Simulation summary

Within MACE-MPA-0 (machine-learned potential), monoclinic In5GaAs6 (space group Cm) (biaxially strained by +3.6% in the (001) plane, cell otherwise fixed) is found to have an E_strained − E_unstrained of 26.84 meV atom⁻¹ and a mean biaxial stress (tension positive) of 3.832 GPa. trigonal ordered Sn0.2Si0.8C (space group P3m1) ((11-20) biaxial strain, ε = +1.5%) was studied in DFT-PBE, where its E_strained − E_unstrained equals 7.451 meV atom⁻¹ and its mean biaxial stress (tension positive) equals 6.728 GPa. Within r2SCAN+SOC, tetragonal PbSnTe2 (space group P4/mmm) (+2.4% uniaxial strain parallel to [001]) is found to have an E_strained − E_unstrained of 6.192 meV atom⁻¹ and a uniaxial stress σ (positive in tension) of 2.364 GPa. Within rigid-ion Morse (force field), tetragonal Ba2TiSnO6 (space group P4/mmm) ((001) biaxial strain, ε = -2%) is found to have an E_strained − E_unstrained of 9.391 meV atom⁻¹ and a mean biaxial stress (tension positive) of -5.816 GPa.